Calculated properties

Ga₂TeS (P3̄m1), P3̄m1-type order, 0% pairs of dissimilar atoms by HSE06+D3 => volume per atom 26.2 Å^3/atom
Ta₅Cr₂ (R3̄m), under biaxial strain of -0.75% in the (0001) plane by PBEsol => volume per atom 15.7 Å^3/atom